Ta₄SrLi₃O₁₂ in Im3̄, no. 204, Au substituting for Li, 1 in 6 by WC (remark: doubtful: it includes the strain energy of another functional's geometry) => ΔE_sub 5.4 eV
MnNb₃S₆ in P6₃22, no. 182, Cd substituting for Mn, 1 in 4 by r2SCAN+rVV10 => average DOS within approximately ±0.4 eV of the Fermi level 0.351 states/eV per atom, electron spin polarization in an energy window around E_F 38.62 %, net spin magnetization integrated over the cell 12.52 μ_B, maximum spin magnetic moment on a single atom 4.242 μ_B